Calculated properties

SnPbGe10 (Cm) was studied in GGA-PBEsol, where its density of states within about 0.4 eV of the Fermi level equals 0.116 states/eV per atom, its shear modulus (Hill average) equals 32.62 GPa, its Young's modulus (Hill average) equals 82.33 GPa, its highest zone-centre vibration of the computed cell equals 265.5 cm⁻¹, its energy of mixing from SnGe5 and PbGe5 in the P3m1 structure equals 1.304 meV/atom and its Poisson's ratio (Hill average) equals 0.262.
Within PET-OMAD-S (machine-learned potential), Cr6O (P-31m) is found to have a shear modulus (Hill average) of 65.45 GPa, a Young's modulus (Hill average) of 181.1 GPa, an elastic constant C11 of 347.0 GPa, an elastic constant C12 of 232.4 GPa, an elastic constant C13 of 199.7 GPa and an elastic constant C33 of 379.5 GPa.